| Formula | Symmetry | Case | Functional | Average C–Hf bond length over 2 bonds to the defect C [Å] |
|---|---|---|---|---|
| ZrHfO$_{4}$ | Pc | C-for-O substitution (CO), polar o-phase, alternating Hf/Zr (001) layers, q = -2, 4-coordinate O site, defect point group C1 | PBEsol at r²SCAN's lattice | 2.120 |